Calculated properties

a-InGaZnO4 (cooling rate 270 K/ps), O atom (neighbours Ga at 1.84 Å (which has 4 O), Zn at 2.02 Å (4 O), In at 2.03 Å (4 O); 3.01 Å from the defect) at an O vacancy (charge 0; the missing O was bonded to 1 In and 2 Zn; nearest metals Zn at 1.7 Å, Zn at 1.7 Å, In at 2.5 Å, Ga at 3.6 Å and Zn at 3.6 Å) | LAK on r2SCAN geometries (remark: such values missed their lab check; a learned potential made the glass) | NQCC C_Q for ¹⁷O 5.49 MHz | quadrupole asymmetry parameter η 0.12